compound; symmetry; system; theory; remark; result
orthorhombic RuWO5 (ruthenium tungsten oxide); Amm2, orthorhombic; neutral vacancy on the Ru sublattice (V(Ru)), 28 atoms per supercell; r2SCAN-L; -; D(E) averaged from about 0.4 eV below to about 0.4 eV above E_F 0.252 states/eV per atom
rhombohedral Ag4GeSb3Te8; R-3m, rhombohedral; Se substituting for Te (Se(Te)) (next to 3 Ag and 3 Sb), 1-in-16 replacement; r2SCAN+SOC; -; D(E) averaged from about 0.4 eV below to about 0.4 eV above E_F 0.270 states/eV per atom
orthorhombic Nb5Ge (niobium germanide); Cmmm, orthorhombic; neutral vacancy on the Nb sublattice (V(Nb)) (site 2 of 3), 24 atoms per supercell; r2SCAN+SOC; -; D(E) averaged from about 0.4 eV below to about 0.4 eV above E_F 0.876 states/eV per atom
monoclinic SnSi4C; Cm, monoclinic; -; HSE06; -; D(E) averaged from about 0.4 eV below to about 0.4 eV above E_F 0.084 states/eV per atom
monoclinic intermetallic Co2PtCu12Al; C2/m, monoclinic; neutral antisite Pt on the Co sublattice (Pt(Co)), 32 atoms per supercell; r²SCAN; -; "D(E) averaged from about 0.4 eV below to about 0.4 eV above E_F 0.341 states/eV per atom; spin polarization near the Fermi level -11.46 %; cell spin magnetic moment 5.818 μ_B; largest local magnetic moment (spin contribution) 1.917 μ_B"
Ca6RhPt; P-31c; -; PBEsol; -; D(E) averaged from about 0.4 eV below to about 0.4 eV above E_F 0.555 states/eV per atom
orthorhombic Al2CuPd2Y3Mg; Amm2, orthorhombic; -; r2SCAN+SOC; -; D(E) averaged from about 0.4 eV below to about 0.4 eV above E_F 0.589 states/eV per atom
tetragonal intermetallic HfTiIr4Zn2; I-4m2, tetragonal; -; PBEsol; -; D(E) averaged from about 0.4 eV below to about 0.4 eV above E_F 0.369 states/eV per atom
NbSn2S3Se3; P3m1; Cl substituting for Se (site 1 of 3), 1 in 12; vdW-DF2; doubtful: the average over energy may be far from the value at the Fermi level itself, and can even change the other way; D(E) averaged from about 0.4 eV below to about 0.4 eV above E_F 0.281 states/eV per atom
cubic intermetallic Nb3Co; Pm-3n, cubic; -; mBEEF; -; D(E) averaged from about 0.4 eV below to about 0.4 eV above E_F 0.973 states/eV per atom
tetragonal ordered RuGe0.5Sn0.5; P4/mmm, tetragonal; neutral antisite Sn on the Ge sublattice (Sn(Ge)), 32 atoms per supercell; r²SCAN; -; D(E) averaged from about 0.4 eV below to about 0.4 eV above E_F 0.280 states/eV per atom
cubic CuSn2S4 (copper tin sulfide); Fd-3m, cubic; neutral vacancy on the S sublattice (V(S)), 28 atoms per supercell; r²SCAN; -; D(E) averaged from about 0.4 eV below to about 0.4 eV above E_F 0.188 states/eV per atom
rhombohedral intermetallic CoAg; R-3m, rhombohedral; -; HSE06; doubtful: the cells may be in different spin or electronic states, so their differences needn't come from the stated change; "D(E) averaged from about 0.4 eV below to about 0.4 eV above E_F 0.479 states/eV per atom; spin polarization near the Fermi level -52.15 %"
hexagonal Zr4InN3 (zirconium indium nitride); P63/mmc, hexagonal; -; HSE06; -; D(E) averaged from about 0.4 eV below to about 0.4 eV above E_F 0.221 states/eV per atom
trigonal Hf3S5Te; P3m1, trigonal; Sb substituting for Te (Sb(Te)), 1-in-4 replacement; r2SCAN+SOC; -; D(E) averaged from about 0.4 eV below to about 0.4 eV above E_F 0.183 states/eV per atom
tetragonal intermetallic Ti5CuNi2; I4/mmm, tetragonal; -; HSE06; doubtful: the average over energy may be far from the value at the Fermi level itself, and can even change the other way; D(E) averaged from about 0.4 eV below to about 0.4 eV above E_F 0.989 states/eV per atom